Computed values

r2SCAN+rVV10 run on hexagonal AsBiY2 (P63/mmc, hexagonal) finished: small-sphere absorption in water over the 400–700 nm range = 10 μm²/μm³, small-sphere absorption in water over the 700–1350 nm range = 6.1 μm²/μm³
r2SCAN run on rhombohedral PSSc2 (R-3m, rhombohedral) finished: small-sphere absorption in water over the 400–700 nm range = 13 μm²/μm³, small-sphere absorption in water over the 700–1350 nm range = 21 μm²/μm³
r2SCAN+rVV10 run on tetragonal La4SbTe7 (P-4m2, tetragonal) finished: small-sphere absorption in water over the 400–700 nm range = 11 μm²/μm³, small-sphere absorption in water over the 700–1350 nm range = 13 μm²/μm³
r2SCAN run on orthorhombic Ir5Si2Y (Immm, orthorhombic) finished: small-sphere absorption in water over the 400–700 nm range = 15 μm²/μm³, small-sphere absorption in water over the 700–1350 nm range = 5.2 μm²/μm³
r2SCAN run on tetragonal AuPtScY (P4mm, tetragonal) finished: small-sphere absorption in water over the 400–700 nm range = 29 μm²/μm³, small-sphere absorption in water over the 700–1350 nm range = 7.1 μm²/μm³
r2SCAN run on monoclinic CaMg3Zn (P21/m, monoclinic) finished: small-sphere absorption in water over the 400–700 nm range = 16 μm²/μm³, small-sphere absorption in water over the 700–1350 nm range = 3.3 μm²/μm³
r2SCAN run on hexagonal CuPtSn2Zn3 (P63/mmc, hexagonal) finished: small-sphere absorption in water over the 400–700 nm range = 12 μm²/μm³, small-sphere absorption in water over the 700–1350 nm range = 3.7 μm²/μm³
r2SCAN+rVV10 run on tetragonal AgBa2I2S2 (I4/mmm, tetragonal) finished: small-sphere absorption in water over the 400–700 nm range = 8.1 μm²/μm³, small-sphere absorption in water over the 700–1350 nm range = 9.5 μm²/μm³